First-principles data

* In2SeS (Pmn21): MACE-MPA-0+D3(BJ) (machine-learned potential) formation energy -0.6 eV per atom
* Cu5Pd6V (No. 12): r2SCAN lattice constant a 3.942 Å, lattice constant b 11.82 Å, lattice constant c 6.875 Å
* stannite ZnCu2GeTe4, silver replacing copper, site fraction 1/8: r2SCANh (remark: doubtful) computed widest gap near the Fermi level 0.364 eV
* SnHfS3Se (No. 44), bromine replacing sulfur (site 1 of 3), site fraction 1/12: PET-OMat-S (machine-learned potential) substitution energy -0.8 eV
* NbZnF6(11-20) (No. 149), 12.5 Å thin film: HSEsol density of states within about 0.2 eV of the Fermi level 0.562 states/eV per atom
* FeCo4Pd4Pt (Pmm2): PET-OMat-S (machine-learned potential) formation energy 0.0 eV per atom
* PtTiSe4 (No. 12): rVV10 (remark: doubtful: the gap is so narrow that the bands may be crossed or inverted) computed band gap 0.0 eV
* lanthanum diiodide (LaI2) (No. 8), neutral missing lanthanum atom, supercell of 36 atoms: r2SCAN+D3(BJ) mean outward shift of the defect site's first shell of neighbours 0.034 Å, largest shift of a host atom 0.172 Å
* AuAg2S2 (I4/mmm), Se substituting for S, 1 in 10: rVV10 substitution energy 0.3 eV
* Cu5Pt7(010) (No. 12), 12.1 Å thin film: HSE06 computed band gap 0.0 eV
* ReSTe (No. 216), rhodium replacing rhenium, site fraction 1/16: optB86b-vdW (remark: doubtful: it includes the strain energy of another functional's geometry) substitution energy 0.8 eV
* Mo2C (P-31m): PET-OMAD-S (machine-learned potential) formation energy -0.2 eV per atom; vs lab value: Mo2C (phase not stated): formation enthalpy -10.9 kcal/mol (298 K)
* ThCsS2F(010) (No. 11), 4.2 Å thin film: r2SCAN ionization energy 5.0 eV
* Cu3YP2(11-20) (No. 164), 7.9 Å thin film: optPBE-vdW density of states within about 0.2 eV of the Fermi level 0.119 states/eV per atom
* Pd2BaSb2 (No. 129), arsenic replacing antimony (4-fold site), site fraction 1/12: r2SCAN lattice constant a 4.760 Å, lattice constant c 10.71 Å, mean distance from the doped site to its 4 nearest neighbours 2.630 Å, change in volume per atom -1.093 %
* Ru2VSi (No. 123), chromium replacing vanadium, site fraction 1/8: HISS spin polarisation near the Fermi level 93.22 %, largest spin moment on one atom 3.345 μB
* Ga3Al2P4Sb (C2): B1WC computed band gap 1.5 eV
* InPt3Rh (No. 63): PBEsol density of states within about 0.2 eV of the Fermi level 0.992 states/eV per atom, shear modulus (Hill average) 75.21 GPa, Young's modulus (Hill average) 204.0 GPa, Poisson's ratio (Hill average) 0.356, longitudinal speed of sound in a polycrystal 4.420 km/s, transverse speed of sound in a polycrystal 2.088 km/s
* AlGa2MgCa(100) (No. 119), 4.2 Å thin film: r2SCAN mean distance to the nearest neighbour 2.678 Å, distance between the film's outermost nuclei 3.414 Å, shortest distance between two atoms 2.524 Å
* CsIF (No. 139): HSE12 computed smallest direct gap 3.490 eV, hole mass (harmonic mean over directions) 1.569 m_e
* Mo2S3Se (No. 160), neutral missing molybdenum atom (site 1 of 4), supercell of 36 atoms: r2SCAN+D3(BJ) mean outward shift of the defect site's first shell of neighbours 0.019 Å, largest shift of a host atom 0.350 Å
* Ga3Pt2Sc3(10-10) (No. 189), 6.1 Å thin film: MACE-MPA-0 (machine-learned potential) surface energy 1.4 J/m²
* GaSc3CN (No. 164), zinc replacing gallium, site fraction 1/6: r2SCAN+D3(BJ) substitution energy 0.8 eV
* beta-Mn-type Al2Mo3C, platinum replacing aluminum, doped with 6.25% platinum: PBEsol (remark: doubtful: the cells may differ in a second way, such as a distortion that only some of them made, so their differences needn't come from the stated change) density of states within about 0.4 eV of the Fermi level 0.631 states/eV per atom
* Pt3Ni4 (R3m), (11-20) surface, 5.3 Å film: PBEsol magnetic moment 0.6 μB per atom
* Zr2HfN (No. 36): HSEsol density of states within about 0.2 eV of the Fermi level 0.425 states/eV per atom
* AlZnNi4Zr2(10-10) (No. 164), 7.0 Å thin film: r2SCAN density of states within about 0.2 eV of the Fermi level 0.601 states/eV per atom
* PtHf10Sb5 (No. 5), neutral hydrogen at an interstitial site, 32-atom simulation cell, with respect to the elemental phases: HSE06 (remark: doubtful: it includes the strain energy of another functional's geometry) formation energy -0.7 eV
* La5Cu4P4O4Cl2 (I4/mmm), neutral P-on-Cl antisite, 38-atom cell, from the pure elements: r2SCAN+SOC (remark: doubtful: it includes the strain energy of another functional's geometry) formation energy 6.0 eV
* RhFeSrAs2(100) (No. 119), 6.0 Å thin film: r2SCAN work function 3.7 eV
* SnV3Ta2 (No. 194): LDA density of states within about 0.4 eV of the Fermi level 1.138 states/eV per atom
* Cu3MgO4 (No. 221): PBEsol+D3 density of states within about 0.4 eV of the Fermi level 0.528 states/eV per atom